First-principles data

According to CCSD(T)//ωB97X-D3(BJ), the gas-phase ion-pair formation e⁻ + SiMe3Cl → SiMe2Cl⁺ + CH3⁻ + e⁻ (remark: not checked against measurements) has a thermochemical threshold E_th(0 K) of 10.64 eV.